First-principles data

compound & space group & system & method & average volume per atom [Å³ per atom] \\
\hline
F6 N1 Nb1 O2 & C2/m, #12 & under 0.5 GPa pressure & rev-vdW-DF2 & 13.4 \\